ZrF4 [P-1] by DFT (r2SCAN) => mean on-site interatomic force constant (IFC) for Zr 420 N/m, mean on-site interatomic force constant (IFC) for F 139 N/m
Ni2ScTaO6 [R3], at T = 600 K by r²SCAN+U => third-order anharmonic force in classically sampled thermal configurations as a percent of the harmonic force 22, percentage contribution of four-phonon processes to the scattering of heat-carrying phonons 7, tunnelling contribution as a percentage of thermal conductivity 12